GaP (110) surface, otherwise clean, reaction C2H5* → C2H5(g) (desorption of a radical) at a surface Ga atom, with a bare neighbouring P atom, 1.25 nm² surface cell by HSE06-D3(BJ)//r2SCAN+rVV10 (remark: not checked against measurements) => desorption energy 1.16 eV
otherwise hydrogen-terminated diamond(111), reaction Cl* → Cl(g) (desorption of a radical) at a surface C atom, C-H at a neighbouring site, 0.88 nm² periodic surface cell by r2SCAN+rVV10 (remark: not checked against measurements) => desorption energy 3.74 eV
H/InN(0001), with the reaction site excluded from the H coverage, reaction Cl* → Cl(g) (desorption of a radical) at a surface In atom, 0.75 ML H coverage, H on an adjacent In, 1.30 nm² surface cell by r2SCAN+rVV10 (remark: not checked against measurements) => desorption energy 3.76 eV